Relaxed structures from a DFT study of a neutral S atom on Ge's site in H-covered Ge(111)

They can include metastable forms and reference structures, such as a clean host or a free molecule. Learned potentials proposed many of the starting structures, and made any amorphous part.

A slab (Ge107H18S), relaxed in r2SCAN+rVV10 with the first 27 atoms held:
126
Lattice="12.0007 0 0 -6.0004 10.3929 0 0 0 32.5" pbc="T T F"
H 0 2.309 6
H 4 2.309 6
H 8.001 2.309 6
H -2 5.774 6
H 2 5.774 6
H 6 5.774 6
H -4 9.238 6
H 0 9.238 6
H 4 9.238 6
Ge 0 2.309 7.54
Ge 4 2.309 7.54
Ge 8.001 2.309 7.54
Ge -2 5.774 7.54
Ge 2 5.774 7.54
Ge 6 5.774 7.54
Ge -4 9.238 7.54
Ge 0 9.238 7.54
Ge 4 9.238 7.54
Ge 2 1.155 8.357
Ge 6 1.155 8.357
Ge 10.001 1.155 8.357
Ge 0 4.619 8.357
Ge 4 4.619 8.357
Ge 8.001 4.619 8.357
Ge -2 8.083 8.357
Ge 2 8.083 8.357
Ge 6 8.083 8.357
Ge 2.003 1.153 10.794
Ge 6.002 1.153 10.796
Ge 10.002 1.154 10.792
Ge 0.004 4.617 10.794
Ge 4.004 4.617 10.795
Ge 8.003 4.619 10.796
Ge -1.997 8.082 10.795
Ge 2.004 8.081 10.794
Ge 6.003 8.082 10.794
Ge -1.995 3.462 11.61
Ge 2.005 3.461 11.612
Ge 6.005 3.462 11.615
Ge -3.996 6.928 11.614
Ge 0.006 6.925 11.611
Ge 4.006 6.926 11.612
Ge -5.998 10.392 11.607
Ge -1.998 10.39 11.614
Ge 2.005 10.39 11.61
Ge 0.002 -0.001 14.053
Ge -1.992 3.46 14.057
Ge 2.009 3.459 14.06
Ge 6.009 3.46 14.065
Ge -3.993 6.929 14.064
Ge 0.01 6.923 14.058
Ge 4.01 6.924 14.06
Ge -1.997 10.386 14.064
Ge 2.008 10.388 14.057
Ge 0.01 2.305 14.877
Ge 4.009 2.302 14.881
Ge 8.013 2.302 14.876
Ge -1.99 5.768 14.872
Ge 2.012 5.767 14.876
Ge 6.012 5.77 14.881
Ge -4.005 9.241 14.882
Ge 0.01 9.232 14.872
Ge 4.01 9.232 14.877
Ge 0.013 2.305 17.327
Ge 4.016 2.296 17.331
Ge 8.019 2.299 17.324
Ge -1.984 5.768 17.318
Ge 2.014 5.766 17.325
Ge 6.02 5.767 17.331
Ge -4.003 9.24 17.335
Ge 0.013 9.227 17.318
Ge 4.01 9.229 17.327
Ge 6.022 1.141 18.14
Ge 10.02 1.143 18.146
Ge 0.017 4.612 18.144
Ge 4.019 4.608 18.135
Ge 8.023 4.607 18.14
Ge -1.996 8.081 18.116
Ge 2.015 8.073 18.144
Ge 2.01 1.158 18.165
Ge 6.003 8.073 18.165
Ge -1.991 8.078 20.548
Ge 6.033 1.127 20.587
Ge 10.023 1.142 20.594
Ge 2.02 1.16 20.628
Ge 4.048 4.592 20.582
Ge 8.041 4.605 20.587
Ge 0.005 4.659 20.59
Ge 1.968 8.058 20.589
Ge 6.005 8.063 20.627
Ge -1.957 3.448 21.412
Ge 6.051 3.435 21.4
Ge 2.018 3.508 21.404
Ge -3.97 6.917 21.393
Ge 3.971 6.891 21.404
Ge -5.982 10.382 21.429
Ge -1.975 10.372 21.393
Ge 2.036 10.364 21.412
Ge -0.03 6.946 21.462
Ge 6.09 3.412 23.84
Ge -3.87 6.908 23.826
Ge -1.917 10.29 23.825
Ge 2.131 3.349 23.854
Ge -1.958 3.491 23.854
Ge 0.314 6.748 23.871
Ge 4.165 6.872 23.854
Ge 1.998 10.343 23.854
Ge -5.956 10.367 23.874
Ge 4.132 2.184 24.618
Ge 8.088 2.259 24.632
Ge 6.174 5.723 24.619
Ge -1.833 5.813 24.597
Ge 0.05 9.074 24.597
Ge -3.944 9.206 24.628
Ge 0.031 2.327 24.658
Ge 4.001 9.203 24.657
S 2.659 5.393 25.043
H 3.759 4.758 25.586
H -1.94 5.77 26.138
H 0.034 9.188 26.138
H 4.097 2.21 26.162
H 0.056 2.325 26.201
H 8.06 2.275 26.174
H 6.135 5.74 26.162
H -3.928 9.197 26.169
H 4.015 9.183 26.2

A slab (Ge107H18S), relaxed in r2SCAN+rVV10 with the first 27 atoms held:
126
Lattice="12.0007 0 0 -6.0004 10.3929 0 0 0 32.5" pbc="T T F"
H 0 2.309 6
H 4 2.309 6
H 8.001 2.309 6
H -2 5.774 6
H 2 5.774 6
H 6 5.774 6
H -4 9.238 6
H 0 9.238 6
H 4 9.238 6
Ge 0 2.309 7.54
Ge 4 2.309 7.54
Ge 8.001 2.309 7.54
Ge -2 5.774 7.54
Ge 2 5.774 7.54
Ge 6 5.774 7.54
Ge -4 9.238 7.54
Ge 0 9.238 7.54
Ge 4 9.238 7.54
Ge 2 1.155 8.357
Ge 6 1.155 8.357
Ge 10.001 1.155 8.357
Ge 0 4.619 8.357
Ge 4 4.619 8.357
Ge 8.001 4.619 8.357
Ge -2 8.083 8.357
Ge 2 8.083 8.357
Ge 6 8.083 8.357
Ge 2.004 1.153 10.794
Ge 6.004 1.153 10.794
Ge 10.003 1.155 10.795
Ge 0.003 4.618 10.796
Ge 4.004 4.617 10.794
Ge 8.004 4.618 10.795
Ge -1.997 8.081 10.795
Ge 2.001 8.082 10.795
Ge 6.002 8.083 10.792
Ge -1.996 3.463 11.617
Ge 2.005 3.461 11.612
Ge 6.005 3.461 11.612
Ge -3.999 6.928 11.61
Ge 0.003 6.926 11.617
Ge 4.004 6.926 11.608
Ge -5.996 10.391 11.608
Ge -1.995 10.39 11.612
Ge 2.004 10.391 11.613
Ge -1.994 3.463 14.067
Ge 2.01 3.459 14.06
Ge 6.009 3.459 14.059
Ge -4 6.929 14.057
Ge 0.004 6.924 14.067
Ge 4.008 6.924 14.053
Ge -5.993 10.389 14.053
Ge -1.991 10.388 14.059
Ge 2.007 10.389 14.061
Ge 0.011 2.302 14.873
Ge 4.012 2.303 14.878
Ge 8.009 2.303 14.883
Ge -2.004 5.776 14.88
Ge 2.013 5.768 14.873
Ge 6.005 5.767 14.876
Ge -3.992 9.238 14.876
Ge 0.01 9.234 14.883
Ge 4.011 9.232 14.871
Ge 0.014 2.296 17.321
Ge 4.024 2.296 17.328
Ge 8.011 2.3 17.333
Ge -2.017 5.783 17.329
Ge 2.019 5.768 17.321
Ge 6.009 5.764 17.325
Ge -3.987 9.236 17.325
Ge 0.014 9.234 17.333
Ge 4.018 9.228 17.317
Ge 10.017 1.141 18.139
Ge -0.001 4.62 18.085
Ge 2.021 8.076 18.139
Ge 6.018 8.073 18.138
Ge 6.019 1.144 18.168
Ge 2.023 1.151 18.151
Ge 4.015 4.601 18.151
Ge 7.998 4.604 18.162
Ge -1.989 8.093 18.163
Ge -0.062 4.655 20.514
Ge 2.041 1.119 20.61
Ge 6.019 1.144 20.619
Ge 10.021 1.132 20.584
Ge 4.052 4.601 20.61
Ge 7.966 4.6 20.616
Ge -2.001 8.123 20.616
Ge 2.03 8.077 20.584
Ge 6.034 8.064 20.584
Ge 1.951 3.492 21.236
Ge 9.995 3.45 21.366
Ge -3.971 6.912 21.419
Ge 0.009 6.94 21.366
Ge 4.032 6.916 21.399
Ge -5.973 10.372 21.399
Ge 2.028 10.377 21.426
Ge 4.043 0.019 21.529
Ge 6.005 3.417 21.529
S 2.011 3.458 23.568
Ge -1.946 3.461 23.793
Ge 4.109 6.847 23.838
Ge 0.03 6.883 23.793
Ge -5.875 10.34 23.838
Ge -3.971 6.912 23.855
Ge 2.061 10.358 23.868
Ge 4.114 0.106 23.996
Ge 5.966 3.313 23.996
Ge 0.109 2.345 24.464
Ge 2.024 5.661 24.464
Ge 8.092 2.282 24.633
Ge -1.957 5.749 24.602
Ge 6.09 5.666 24.648
Ge -3.862 9.215 24.648
Ge 0.07 9.172 24.633
Ge 4.067 9.2 24.625
Ge 4.317 2.127 25.475
H 0.479 2.58 25.941
H 2.006 5.223 25.941
H 5.574 1.401 26.147
H -1.918 5.727 26.142
H 8.208 2.279 26.169
H 6.054 5.791 26.186
H 0.131 9.073 26.169
H -3.989 9.183 26.186
H 4.087 9.188 26.168

A slab (Ge107H18S), relaxed in r2SCAN+rVV10 with the first 27 atoms held:
126
Lattice="12.0007 0 0 -6.0004 10.3929 0 0 0 32.5" pbc="T T F"
H 0 2.309 6
H 4 2.309 6
H 8.001 2.309 6
H -2 5.774 6
H 2 5.774 6
H 6 5.774 6
H -4 9.238 6
H 0 9.238 6
H 4 9.238 6
Ge 0 2.309 7.54
Ge 4 2.309 7.54
Ge 8.001 2.309 7.54
Ge -2 5.774 7.54
Ge 2 5.774 7.54
Ge 6 5.774 7.54
Ge -4 9.238 7.54
Ge 0 9.238 7.54
Ge 4 9.238 7.54
Ge 2 1.155 8.357
Ge 6 1.155 8.357
Ge 10.001 1.155 8.357
Ge 0 4.619 8.357
Ge 4 4.619 8.357
Ge 8.001 4.619 8.357
Ge -2 8.083 8.357
Ge 2 8.083 8.357
Ge 6 8.083 8.357
Ge 2.005 1.152 10.795
Ge 6.005 1.152 10.796
Ge 10.004 1.154 10.794
Ge 0.004 4.616 10.795
Ge 4.005 4.616 10.795
Ge 8.003 4.621 10.797
Ge -2.001 8.08 10.797
Ge 2.003 8.08 10.794
Ge 5.998 8.085 10.791
Ge -1.996 3.462 11.61
Ge 2.007 3.46 11.612
Ge 6.007 3.461 11.613
Ge 0.004 6.926 11.61
Ge 4.004 6.924 11.611
Ge 7.993 6.933 11.614
Ge -5.995 10.392 11.612
Ge -1.995 10.389 11.613
Ge 2.007 10.389 11.611
Ge 0.01 0.001 14.059
Ge -1.99 3.463 14.055
Ge 2.009 3.459 14.06
Ge 6.013 3.457 14.063
Ge 0.006 6.921 14.056
Ge 4.004 6.92 14.059
Ge 7.994 6.932 14.066
Ge -1.987 10.385 14.063
Ge 2.014 10.385 14.058
Ge 0.012 2.307 14.88
Ge 4.013 2.302 14.876
Ge 8.018 2.3 14.876
Ge -2.003 5.775 14.857
Ge 2.009 5.765 14.88
Ge 5.999 5.762 14.89
Ge -3.991 9.245 14.89
Ge 0.017 9.228 14.876
Ge 4.017 9.228 14.873
Ge 4.039 2.287 17.327
Ge 8.034 2.296 17.325
Ge 0 2.357 17.328
Ge 1.959 5.75 17.328
Ge -1.997 5.772 17.293
Ge 0.028 9.216 17.325
Ge 4.023 9.225 17.32
Ge 6.002 5.749 17.35
Ge -3.978 9.249 17.351
Ge 6.044 1.13 18.143
Ge 10.04 1.136 18.138
Ge 2.008 1.198 18.143
Ge 3.966 4.591 18.144
Ge 8.023 4.608 18.134
Ge -1.979 8.07 18.134
Ge 2.036 8.058 18.138
Ge 6.025 8.069 18.136
Ge -0.037 4.64 18.215
Ge 2.111 0.99 20.602
Ge 6.072 1.114 20.59
Ge 10.038 1.172 20.586
Ge 0.326 4.431 20.631
Ge 4.198 4.606 20.602
Ge 8.109 4.592 20.575
Ge -1.922 8.003 20.575
Ge 2.004 8.043 20.586
Ge 6.062 8.048 20.579
Ge -1.843 3.506 21.32
Ge 0.043 6.772 21.32
Ge 6.16 3.414 21.421
Ge -3.935 6.891 21.398
Ge 4.024 6.925 21.418
Ge -1.877 10.28 21.421
Ge -5.986 10.374 21.418
Ge 2.074 10.35 21.4
S 2.906 2.942 21.746
Ge -1.912 3.436 23.756
Ge -3.907 6.875 23.841
Ge 0.069 6.866 23.756
Ge 2.083 10.346 23.842
Ge 2.2 3.349 23.918
Ge 6.124 3.408 23.866
Ge 4.105 6.889 23.854
Ge -5.913 10.323 23.854
Ge -1.889 10.314 23.866
Ge 0.088 2.267 24.52
Ge 2.081 5.72 24.521
Ge 8.139 2.261 24.625
Ge -1.898 5.715 24.612
Ge 6.101 5.721 24.636
Ge 0.112 9.142 24.625
Ge -3.904 9.178 24.636
Ge 4.077 9.194 24.644
Ge 4.192 2.199 24.739
H 0.195 2.364 26.059
H 2.051 5.579 26.06
H 8.171 2.27 26.167
H -1.89 5.71 26.154
H 6.085 5.737 26.178
H 0.119 9.111 26.167
H -3.926 9.184 26.178
H 4.077 9.194 26.186
H 4.26 2.16 26.281

A slab (Ge107H18S), relaxed in r2SCAN+rVV10 with the first 27 atoms held:
126
Lattice="12.0007 0 0 -6.0004 10.3929 0 0 0 32.5" pbc="T T F"
H 0 2.309 6
H 4 2.309 6
H 8.001 2.309 6
H -2 5.774 6
H 2 5.774 6
H 6 5.774 6
H -4 9.238 6
H 0 9.238 6
H 4 9.238 6
Ge 0 2.309 7.54
Ge 4 2.309 7.54
Ge 8.001 2.309 7.54
Ge -2 5.774 7.54
Ge 2 5.774 7.54
Ge 6 5.774 7.54
Ge -4 9.238 7.54
Ge 0 9.238 7.54
Ge 4 9.238 7.54
Ge 2 1.155 8.357
Ge 6 1.155 8.357
Ge 10.001 1.155 8.357
Ge 0 4.619 8.357
Ge 4 4.619 8.357
Ge 8.001 4.619 8.357
Ge -2 8.083 8.357
Ge 2 8.083 8.357
Ge 6 8.083 8.357
Ge 2.006 1.153 10.795
Ge 6.006 1.152 10.795
Ge 10.004 1.153 10.793
Ge 0.005 4.616 10.795
Ge 4.005 4.615 10.795
Ge 8.004 4.618 10.796
Ge -1.998 8.081 10.796
Ge 2.004 8.081 10.793
Ge 5.993 8.088 10.794
Ge 0.006 0.005 11.617
Ge -1.992 3.459 11.611
Ge 2.006 3.461 11.615
Ge 6.007 3.46 11.613
Ge 0.009 6.924 11.611
Ge 3.999 6.921 11.617
Ge 7.993 6.933 11.597
Ge -1.993 10.389 11.613
Ge 2.007 10.389 11.611
Ge 7.976 6.943 14.037
Ge 0.01 0.008 14.069
Ge -1.991 3.462 14.058
Ge 2.018 3.454 14.065
Ge 6.012 3.456 14.06
Ge 0.007 6.922 14.059
Ge 3.998 6.916 14.069
Ge -1.987 10.387 14.06
Ge 2.014 10.385 14.058
Ge -2.023 5.787 14.819
Ge 0.016 2.322 14.902
Ge 4.019 2.298 14.887
Ge 8.016 2.3 14.876
Ge 1.998 5.753 14.901
Ge 6.002 5.762 14.882
Ge -3.99 9.243 14.882
Ge 0.016 9.23 14.876
Ge 4.017 9.228 14.872
Ge 4.025 2.295 17.336
Ge 8.023 2.292 17.323
Ge -2.04 5.797 17.251
Ge 6.006 5.752 17.333
Ge -3.978 9.244 17.333
Ge 0.027 9.227 17.324
Ge 4.044 9.213 17.316
Ge 0.047 2.267 17.37
Ge 2.06 5.754 17.37
Ge -0.036 4.639 18.02
Ge 10.026 1.125 18.128
Ge 8.015 4.6 18.136
Ge -1.977 8.08 18.136
Ge 2.039 8.076 18.128
Ge 2.055 1.137 18.214
Ge 6.031 1.137 18.151
Ge 4.043 4.58 18.214
Ge 6.042 8.059 18.15
S -0.758 5.057 20.227
Ge 6.06 1.12 20.599
Ge 10.113 1.086 20.566
Ge 7.971 4.592 20.584
Ge 2.116 8.02 20.566
Ge -1.992 8.122 20.584
Ge 6.054 8.052 20.598
Ge 2.081 1.245 20.666
Ge 3.963 4.503 20.666
Ge 4.045 0.01 21.423
Ge 6.014 3.42 21.423
Ge 9.953 3.412 21.371
Ge 1.81 3.574 21.414
Ge 4.091 6.835 21.41
Ge -3.943 6.895 21.404
Ge 0.021 6.996 21.372
Ge -5.874 10.361 21.41
Ge 2.069 10.353 21.399
Ge 2.199 3.349 23.831
Ge -1.816 3.422 23.809
Ge 0.128 6.79 23.809
Ge -3.918 6.881 23.844
Ge 2.108 10.331 23.835
Ge 6.11 3.401 23.861
Ge 4.086 6.87 23.853
Ge -5.907 10.347 23.853
Ge -1.891 10.329 23.861
Ge 0.17 2.261 24.639
Ge 8.151 2.266 24.565
Ge -1.909 5.721 24.599
Ge 2.127 5.65 24.639
Ge 6.094 5.715 24.633
Ge 0.113 9.13 24.565
Ge -3.903 9.186 24.633
Ge 4.104 9.178 24.63
Ge 4.164 2.215 24.723
H 8.233 2.291 26.106
H -1.875 5.701 26.14
H 0.132 9.046 26.106
H 0.044 2.262 26.176
H 6.103 5.728 26.175
H 2.063 5.76 26.177
H -3.91 9.171 26.175
H 4.08 9.192 26.172
H 4.243 2.169 26.264

A slab (Ge107H18S), relaxed in r2SCAN+rVV10 with the first 27 atoms held:
126
Lattice="12.0007 0 0 -6.0004 10.3929 0 0 0 32.5" pbc="T T F"
H 0 2.309 6
H 4 2.309 6
H 8.001 2.309 6
H -2 5.774 6
H 2 5.774 6
H 6 5.774 6
H -4 9.238 6
H 0 9.238 6
H 4 9.238 6
Ge 0 2.309 7.54
Ge 4 2.309 7.54
Ge 8.001 2.309 7.54
Ge -2 5.774 7.54
Ge 2 5.774 7.54
Ge 6 5.774 7.54
Ge -4 9.238 7.54
Ge 0 9.238 7.54
Ge 4 9.238 7.54
Ge 2 1.155 8.357
Ge 6 1.155 8.357
Ge 10.001 1.155 8.357
Ge 0 4.619 8.357
Ge 4 4.619 8.357
Ge 8.001 4.619 8.357
Ge -2 8.083 8.357
Ge 2 8.083 8.357
Ge 6 8.083 8.357
Ge 2.002 1.153 10.793
Ge 6 1.151 10.795
Ge 10 1.152 10.795
Ge 0 4.616 10.795
Ge 4.003 4.618 10.796
Ge 8.001 4.615 10.795
Ge -1.998 8.081 10.793
Ge 2.003 8.08 10.796
Ge 6.014 8.088 10.795
Ge 0.002 0.006 11.618
Ge -1.998 3.46 11.614
Ge 2.001 3.459 11.61
Ge 6.002 3.459 11.613
Ge -3.99 6.921 11.618
Ge 0 6.924 11.61
Ge 4.017 6.933 11.598
Ge -1.999 10.388 11.611
Ge 2.001 10.389 11.613
Ge 4.041 6.945 14.038
Ge 0.005 0.009 14.07
Ge 2.007 3.463 14.057
Ge 6.003 3.456 14.06
Ge 9.996 3.453 14.064
Ge -3.984 6.915 14.07
Ge 0.008 6.921 14.058
Ge -2 10.384 14.058
Ge 2.001 10.386 14.061
Ge 2.042 5.788 14.816
Ge 0.002 2.324 14.9
Ge 4.002 2.299 14.875
Ge 7.998 2.297 14.887
Ge -1.98 5.751 14.902
Ge 6.017 5.761 14.884
Ge -4 9.228 14.872
Ge 0.001 9.228 14.875
Ge 4.008 9.244 14.885
Ge 2.064 5.794 17.247
Ge 4.001 2.29 17.322
Ge 7.998 2.295 17.335
Ge 6.018 5.751 17.335
Ge -4.023 9.213 17.317
Ge -0.004 9.225 17.322
Ge 4 9.245 17.336
Ge -0.024 2.266 17.368
Ge -2.041 5.755 17.371
Ge 0.059 4.638 18.013
Ge 2 1.126 18.128
Ge 4.012 4.598 18.135
Ge -2.014 8.076 18.128
Ge 2.002 8.079 18.135
Ge 5.996 1.135 18.15
Ge 9.97 1.14 18.218
Ge 7.983 4.577 18.218
Ge 5.984 8.06 18.153
S 0.8 5.054 20.213
Ge 1.919 1.087 20.567
Ge 5.968 1.114 20.597
Ge 4.062 4.589 20.582
Ge -2.084 8.012 20.566
Ge 2.023 8.123 20.583
Ge 5.979 8.056 20.601
Ge 9.946 1.26 20.671
Ge 8.065 4.495 20.67
Ge 7.988 0.012 21.426
Ge 2.081 3.411 21.373
Ge 6.017 3.412 21.424
Ge -1.776 3.588 21.434
Ge 7.941 6.83 21.411
Ge 3.978 6.894 21.403
Ge 0.013 6.988 21.371
Ge -2.038 10.345 21.397
Ge 5.903 10.366 21.411
Ge 9.827 3.343 23.847
Ge 1.846 3.424 23.809
Ge -0.096 6.779 23.806
Ge 3.956 6.88 23.842
Ge -2.072 10.328 23.832
Ge 5.924 3.398 23.862
Ge 7.951 6.869 23.854
Ge 1.922 10.321 23.863
Ge 5.942 10.349 23.855
Ge -0.135 2.262 24.646
Ge 3.883 2.265 24.56
Ge -2.092 5.646 24.648
Ge 1.948 5.721 24.598
Ge 5.946 5.713 24.634
Ge -0.079 9.12 24.562
Ge -4.066 9.178 24.63
Ge 3.941 9.184 24.634
Ge 7.865 2.204 24.732
H 3.803 2.285 26.102
H 1.918 5.701 26.139
H -0.101 9.037 26.104
H 0.007 2.262 26.183
H 5.94 5.725 26.176
H -2.019 5.77 26.184
H -4.034 9.194 26.171
H 3.952 9.169 26.176
H 7.778 2.155 26.272

A slab (Ge107H18S), relaxed in r2SCAN+rVV10 with the first 27 atoms held:
126
Lattice="12.0007 0 0 -6.0004 10.3929 0 0 0 32.5" pbc="T T F"
H 0 2.309 6
H 4 2.309 6
H 8.001 2.309 6
H -2 5.774 6
H 2 5.774 6
H 6 5.774 6
H -4 9.238 6
H 0 9.238 6
H 4 9.238 6
Ge 0 2.309 7.54
Ge 4 2.309 7.54
Ge 8.001 2.309 7.54
Ge -2 5.774 7.54
Ge 2 5.774 7.54
Ge 6 5.774 7.54
Ge -4 9.238 7.54
Ge 0 9.238 7.54
Ge 4 9.238 7.54
Ge 2 1.155 8.357
Ge 6 1.155 8.357
Ge 10.001 1.155 8.357
Ge 0 4.619 8.357
Ge 4 4.619 8.357
Ge 8.001 4.619 8.357
Ge -2 8.083 8.357
Ge 2 8.083 8.357
Ge 6 8.083 8.357
Ge 2.006 1.14 10.803
Ge 6.01 1.149 10.795
Ge 10.007 1.147 10.794
Ge -0.039 4.642 10.785
Ge 4.015 4.621 10.803
Ge 7.995 4.615 10.795
Ge -1.999 8.09 10.796
Ge 2.01 8.081 10.794
Ge 6.013 8.076 10.792
Ge 1.967 3.483 11.514
Ge 4.016 0 11.63
Ge 6.008 3.45 11.629
Ge 9.992 3.454 11.613
Ge -3.988 6.921 11.617
Ge 0.005 6.941 11.614
Ge 4.013 6.929 11.613
Ge -5.994 10.381 11.612
Ge 2.011 10.386 11.618
S 1.938 3.5 13.926
Ge 6.032 3.433 14.079
Ge -1.988 3.454 14.059
Ge -3.975 6.914 14.065
Ge 0.015 6.922 14.06
Ge 4.04 6.909 14.057
Ge -5.963 10.368 14.057
Ge -1.957 10.381 14.08
Ge 2.034 10.374 14.067
Ge -0.029 2.269 14.862
Ge 4.09 2.258 14.922
Ge 8.035 2.284 14.89
Ge 6.036 5.745 14.885
Ge -1.975 5.759 14.886
Ge 2.021 5.82 14.865
Ge -3.957 9.221 14.885
Ge 0.04 9.22 14.89
Ge 4.035 9.218 14.886
Ge 0.067 2.288 17.317
Ge 8.053 2.279 17.337
Ge -1.957 5.748 17.335
Ge 2.052 5.725 17.317
Ge 6.047 5.747 17.334
Ge -3.954 9.21 17.334
Ge 0.053 9.207 17.337
Ge 4.047 9.211 17.332
Ge 4.079 2.263 17.35
Ge 2.064 1.125 18.15
Ge 10.062 1.127 18.145
Ge 0.047 4.591 18.145
Ge 4.056 4.577 18.15
Ge 2.054 8.043 18.145
Ge 6.074 1.112 18.18
Ge 8.048 4.588 18.152
Ge -1.95 8.056 18.152
Ge 6.049 8.055 18.152
Ge 2.058 1.121 20.599
Ge 6.076 1.11 20.625
Ge 10.057 1.12 20.601
Ge 0.056 4.585 20.596
Ge 4.057 4.584 20.599
Ge 8.056 4.586 20.601
Ge -1.945 8.05 20.601
Ge 2.058 8.05 20.601
Ge 6.055 8.051 20.601
Ge -1.942 3.429 21.416
Ge 2.058 3.429 21.414
Ge 6.059 3.427 21.42
Ge -3.944 6.895 21.417
Ge 0.059 6.894 21.416
Ge 4.058 6.892 21.419
Ge -5.941 10.359 21.419
Ge -1.939 10.358 21.42
Ge 2.071 10.35 21.45
Ge -1.94 3.428 23.858
Ge 2.061 3.428 23.855
Ge 6.063 3.426 23.861
Ge -3.94 6.892 23.859
Ge 0.061 6.892 23.858
Ge 4.063 6.89 23.861
Ge -5.937 10.355 23.861
Ge -1.937 10.355 23.861
Ge 2.071 10.35 23.895
Ge 0.063 2.272 24.64
Ge 4.062 2.272 24.64
Ge -1.938 5.736 24.641
Ge 2.062 5.736 24.64
Ge 6.064 5.734 24.644
Ge -3.936 9.2 24.644
Ge 8.065 2.275 24.653
Ge 0.061 9.197 24.652
Ge 4.075 9.193 24.661
H 0.066 2.274 26.182
H 4.06 2.273 26.182
H 8.065 2.301 26.195
H -1.938 5.737 26.183
H 2.062 5.732 26.182
H 6.068 5.736 26.186
H -3.935 9.195 26.186
H 0.037 9.183 26.195
H 4.105 9.175 26.203

A slab (Ge107H18S), relaxed in r2SCAN+rVV10 with the first 27 atoms held:
126
Lattice="12.0007 0 0 -6.0004 10.3929 0 0 0 32.5" pbc="T T F"
H 0 2.309 6
H 4 2.309 6
H 8.001 2.309 6
H -2 5.774 6
H 2 5.774 6
H 6 5.774 6
H -4 9.238 6
H 0 9.238 6
H 4 9.238 6
Ge 0 2.309 7.54
Ge 4 2.309 7.54
Ge 8.001 2.309 7.54
Ge -2 5.774 7.54
Ge 2 5.774 7.54
Ge 6 5.774 7.54
Ge -4 9.238 7.54
Ge 0 9.238 7.54
Ge 4 9.238 7.54
Ge 2 1.155 8.357
Ge 6 1.155 8.357
Ge 10.001 1.155 8.357
Ge 0 4.619 8.357
Ge 4 4.619 8.357
Ge 8.001 4.619 8.357
Ge -2 8.083 8.357
Ge 2 8.083 8.357
Ge 6 8.083 8.357
Ge 2.036 1.112 10.821
Ge 6.014 1.147 10.795
Ge 10.013 1.143 10.793
Ge -0.042 4.643 10.764
Ge 4.055 4.61 10.821
Ge 7.999 4.605 10.795
Ge -1.988 8.091 10.795
Ge 2.017 8.078 10.793
Ge 6.032 8.065 10.792
Ge 1.966 3.484 11.498
Ge 10.001 3.449 11.612
Ge -3.968 6.91 11.617
Ge 0.013 6.936 11.612
Ge 4.026 6.925 11.602
Ge -5.984 10.373 11.602
Ge 2.018 10.382 11.616
Ge 6.036 3.434 11.668
Ge -1.956 10.378 11.668
S 1.237 3.904 13.705
Ge 4.095 6.872 14.043
Ge -5.904 10.339 14.043
Ge 4.07 0.088 14.118
Ge 5.959 3.36 14.118
Ge 9.962 3.446 14.058
Ge -3.959 6.905 14.064
Ge -0.003 6.971 14.058
Ge 2.05 10.364 14.064
Ge 3.794 2.429 14.822
Ge -0.063 2.265 14.865
Ge 8.004 2.272 14.884
Ge -1.957 5.749 14.878
Ge 6.078 5.688 14.871
Ge 2.008 5.85 14.865
Ge -3.887 9.214 14.871
Ge 4.057 9.205 14.873
Ge 0.034 9.254 14.884
Ge 4.16 2.217 17.241
Ge 0.155 2.269 17.323
Ge 8.092 2.254 17.327
Ge -1.925 5.73 17.325
Ge 2.113 5.66 17.322
Ge 6.078 5.722 17.32
Ge -3.916 9.197 17.32
Ge 0.094 9.187 17.327
Ge 4.094 9.184 17.318
Ge 2.164 1.111 18.135
Ge 10.116 1.112 18.105
Ge 4.12 4.5 18.135
Ge 0.081 4.572 18.138
Ge 8.084 4.565 18.138
Ge -1.911 8.039 18.138
Ge 2.095 8.005 18.105
Ge 6.096 8.028 18.136
Ge 6.116 1.088 18.174
Ge 2.113 1.095 20.581
Ge 6.121 1.085 20.608
Ge 10.12 1.098 20.565
Ge 0.106 4.558 20.585
Ge 4.108 4.551 20.581
Ge 8.1 4.56 20.586
Ge -1.9 8.027 20.586
Ge 2.109 8.008 20.565
Ge 6.102 8.025 20.583
Ge -1.896 3.403 21.395
Ge 2.109 3.401 21.402
Ge 6.109 3.397 21.41
Ge -3.897 6.869 21.402
Ge 0.105 6.869 21.395
Ge 4.109 6.86 21.397
Ge -5.886 10.334 21.397
Ge -1.888 10.333 21.411
Ge 2.127 10.32 21.393
Ge -1.89 3.399 23.836
Ge 2.11 3.401 23.843
Ge -3.892 6.866 23.843
Ge 0.112 6.866 23.836
Ge 4.112 6.862 23.84
Ge -5.887 10.33 23.84
Ge 2.129 10.319 23.837
Ge 6.113 3.398 23.85
Ge -1.887 10.329 23.85
Ge 0.111 2.245 24.624
Ge 4.111 2.245 24.63
Ge 8.117 2.236 24.619
Ge -1.888 5.709 24.618
Ge 2.111 5.71 24.624
Ge 6.113 5.708 24.628
Ge -3.887 9.174 24.628
Ge 0.121 9.174 24.619
Ge 4.124 9.167 24.633
H 0.108 2.245 26.166
H 4.108 2.247 26.172
H 8.125 2.227 26.162
H -1.882 5.706 26.16
H 2.11 5.713 26.166
H 6.111 5.715 26.17
H -3.894 9.171 26.17
H 0.133 9.172 26.162
H 4.133 9.162 26.175
